crystal & symmetry & method & reflectance at 450 nm [%] & reflectance at 550 nm [%] & reflectance at 633 nm [%] & reflectance at 650 nm [%] \\
\hline
Ho$_{2}$Au$_{2}$In & P4/mbm & r²SCAN & 48 & 48 & 67 & 67 \\
La2Ir5Ga4 & Fmmm & r²SCAN & 52 & 51 & 53 & 54 \\
La$_{2}$Ir$_{3}$ZnSb$_{4}$ & P$\bar{4}$m2 & r²SCAN & 45 & 42 & 45 & 46 \\
Sr$_{2}$Sc$_{2}$Bi$_{2}$S & I4/mmm & r²SCAN+rVV10 & 39 & 36 & 36 & 35 \\